DFT results

Calculations on the (10-11) surface of Mo3N2 (space group R-3m) (9.8 Å film) with HSE12s yield a calculated bandgap of 0.00 eV. With WC, we obtain for a neutral O vacancy (site 3 of 4) in BaAl₄O₇ (space group C2/c, no. 15) (48-atom cell, from the pure elements) (remark: doubtful: it includes the strain energy of another functional's geometry) a formation energy E_f of 5.95 eV. Calculations on an Au substitutional on Zn in Ca₂Zn₃Al (space group P6₃/mmc, no. 194) (1 in 18) with r²SCAN+SOC yield a density of states N(E) averaged over approximately E_F ± 0.4 eV of 0.370 states/eV per atom. Calculations on Rb2RuCl4Br2 (space group I4/mmm) with DFT-LDA yield a volume per atom of 25.3 A^3/atom. Calculations on a film, in (100) orientation, of Mn₂Hg₅ (about 10 Å thick, with Au for the outermost Hg) with r²SCAN yield a density of states N(E) averaged over approximately E_F ± 0.2 eV of 0.462 states/eV per atom, a spin polarization ratio near the Fermi energy of -11.58 % and a largest on-site spin moment of 4.130 Bohr magnetons. With r²SCAN, we obtain for a neutral Mn vacancy in VMoMnFeAl (space group R3m, no. 160) (35-atom cell) a density of states N(E) averaged over approximately E_F ± 0.4 eV of 0.624 states/eV per atom. With DFT-LDA, we obtain for a 2D slab of MoSn₄S₁₀ (space group C2/m, no. 12) (1 layer) (remark: doubtful: it includes the strain energy of another functional's geometry) a ΔE_f of -0.43 eV atom⁻¹. With GGA-PBEsol, we obtain for Al₂CS (space group I4̄2d, no. 122) a C33 of 169.4 GPa, a C44 of 94.00 GPa, a Poisson's ratio ν_H in the Hill approximation of 0.260, a polycrystalline P-wave velocity of 8.760 km s⁻¹, a transverse elastic wave velocity in the polycrystal of 4.986 km s⁻¹ and a Θ_D (elastic) of 666.4 K. Calculations on a Zn substitutional on Cu in CaCu₂O₄ (space group I4₁/a, no. 88) (1 in 8) with LDA+U (remark: doubtful: a missing or small moment may come from starting with too little spin, or none) yield a M_tot per cell of 0.000 Bohr magnetons and a largest on-site spin moment of 0.000 Bohr magnetons. Calculations on YNbN2O (space group Pmc21) with HISS (remark: doubtful) yield a hole conductivity effective mass (directional harmonic mean) of 0.881 m_e. Calculations on a S substitutional on O (site 3 of 3) in La₃SnO₃ (space group P1̄, no. 2) (1 in 12) with optB88-vdW (remark: doubtful) yield a density of states N(E) averaged over approximately E_F ± 0.4 eV of 0.239 states/eV per atom. With GGA-PBEsol, we obtain for the (101̄1) facet of CaSn₂Bi₂ (space group R3̄m, no. 166) (3.9 Å film) an E_vac − E_F of 4.32 eV.